Cl solute at the Rh Σ5(210)[001] STGB (fcc), substitutional at Rh site, 3.1 solute atoms/nm² / LAK + Landauer transport (remark: the same calculation in r2SCAN missed its lab check on pure metals' clean boundaries) / specific resistance added to the clean boundary's: 0.192 fΩ m² / specific resistance: 0.494 fΩ m² / mean electron reflection probability: 53.9 % / Landauer conductance per area: 1.092 ×10¹⁵ S/m²
gas-phase dissociative ionization e⁻ + InCl2(OtBu) → InCl2 + OtBu⁺ (rearranged) + 2 e⁻ / r2SCAN-D4//ωB97X-D3(BJ) (remark: not checked against measurements) / thermochemical threshold energy at 0 K: 8.76 eV
TiAl<sub>3</sub> (space group I4/mmm, No. 139), cobalt substituting for titanium / r2SCAN (remark: not checked against measurements) / solution energy (against bulk Co and bulk Ti): 1.53 eV
gas-phase reaction SnBr4 + NH3 → SnBr3(NH2) + HBr / PBE0-D3(BJ) / magnitude of the transition state's imaginary frequency: 267 cm-1 / N-H distance in the transition state (breaking bond): 1.357 Å / Sn-Br distance in the transition state (breaking bond): 3.940 Å / Br-H distance in the transition state (forming bond): 1.628 Å / Sn-N distance in the transition state (forming bond): 2.065 Å
surface reaction CH<sub>2</sub>CO_ads → CHCO_ads + H_ads on single-crystal Ru(10-15) / rev-vdW-DF2 (remark: this method missed its lab check) / activation barrier from the adsorbed reactant: 0.44 eV / energy of the transition state relative to the gas-phase reactant: -1.94 eV
a shorted capacitor of wurtzite Al0.86Sc0.14N (0001) between Cu(111) electrodes, 8 cation planes thick, ordered alloy with zigzag chains of the rarer cation, fcc Cu strained to fit the film, abrupt single-domain model, planes counted from the interface that the polarization points away from / r2SCAN+rVV10 (remark: not checked against measurements) / mean cation Bader charge in cation plane 1: 2.32 e / mean cation Bader charge in cation plane 2: 2.33 e / mean cation Bader charge in cation plane 3: 2.34 e / mean cation Bader charge in cation plane 4: 2.33 e / mean cation Bader charge in cation plane 5: 2.33 e / mean cation Bader charge in cation plane 6: 2.33 e
anti-post-perovskite V<sub>3</sub>PN / TASK (remark: not checked against measurements) / ballistic conductance per area (across the (111) plane): 0.704 ×10¹⁵ S/m² / ballistic conductance per area (mean over all planes): 0.649 ×10¹⁵ S/m²
electron-impact fragmentation of AlCl2(NH2) gas into the positive ion AlCl2⁺ and the negative ion NH2⁻ / CCSD(T)//ωB97X-D3(BJ) (remark: not checked against measurements) / thermochemical threshold energy at 0 K: 11.71 eV
(010)-oriented β-Ga<sub>2</sub>O<sub>3</sub> with a hydroxylated surface, 5.8 terminal and 5.8 bridge-bonded OH per nm², reaction O-GaMe2* + O → O-GaMe(CH2)* + OH (hydrogen abstraction by a radical; following O-H* + GaMe3 → O-GaMe2* + CH4; the grafted Ga is bonded to one O and one OH of the surface), 1.37 nm² simulation cell / HSE06-D3(BJ)//r2SCAN+rVV10 (remark: not checked against measurements) / adsorption energy before reaction (negative if bound): -0.32 eV / reaction energy (from the separated reactants to the separated products): -0.21 eV
gaseous CH3CH(CH3)NCCH2, 10 Pa in 100 Pa N<sub>2</sub> / unimolecular rate theory on r2SCAN-D4//PBE0-D3(BJ) (remark: the same calculation in ωB97M-V missed its lab check on main-group rates; faster routes may be missing) / log10 of an upper bound on the total one-step unimolecular decomposition rate in s⁻¹ (100 °C): -8.2 / log10 of an upper bound on the total one-step unimolecular decomposition rate in s⁻¹ (200 °C): -2.6 / log10 of an upper bound on the total one-step unimolecular decomposition rate in s⁻¹ (300 °C): 0.7 / log10 of an upper bound on the total one-step unimolecular decomposition rate in s⁻¹ (400 °C): 2.7 / temperature at which an upper bound on the total one-step unimolecular decomposition rate reaches 0.01 s⁻¹: 215 °C
Cl substituting for Co at the coincidence interface of Si-terminated CoSi2(111) with bcc Ta(110), solute coverage 1 atom per 1.22 nm², 5:8 coincidence cell, 24.7° rotation, Ta strained 0.5% and -1.5% / RPBE (remark: not checked against measurements; an idealized interface, with no sites tried inside the Ta; the solute relaxes over 1 Å off that site) / segregation energy from a substitutional site in bulk CoSi2 (negative if bound) (most stable site): -0.86 eV
α-cristobalite SiO2(101) with 4.9 single silanols per nm², etch step (*O)3Zr(OH) + HF(g) → (*O)3ZrF + H2O(g) (HF replacing OH; Zr in place of the reacting Si atom), 1.63 nm² cell / r2SCAN+rVV10 (remark: the saddle covers only a later part of the step) / zero-point correction to the activation barrier (from the start of the path): -0.02 eV / zero-point correction to the transition-state energy (relative to the separated reactants): 0.13 eV